DFT results

MACE-MPA-0 (machine-learned potential) predicts that cubic TaZrSr2O6 [Fm-3m] has a shear modulus (VRH average) of 71.29 GPa, a Young's modulus E in the Hill approximation of 186.2 GPa, a second-order elastic constant C11 of 305.5 GPa, a second-order elastic constant C12 of 86.67 GPa, a second-order elastic constant C44 of 53.16 GPa and an ω_max(Γ) of the simulation cell of 727.1 cm-1.
MS0 gives triclinic GaZn3Sr3 (110) [P-1] (t_film = 8.4 Å) an electronic density of states near the Fermi level (within about 0.2 eV) of 0.706 states/eV per atom.